Formula & Symmetry & Case & Functional & Remark & Result \\
\hline
ordered Ge$_{0.25}$Si$_{0.75}$O$_{2}$ & C2/m, #12 & nitrogen substituting for oxygen (NO) (site 2 of 3), 4.17% N & HSE06@PBE & doubtful & calculated largest energy gap near the Fermi level 3.141 eV \\
PdNiGeSi & Pmn2$_{1}$, #31 & (010) surface plane, 5.7 Å film & r2SCAN & - & E$_{vac}$ − E$_{F}$ 4.80 eV \\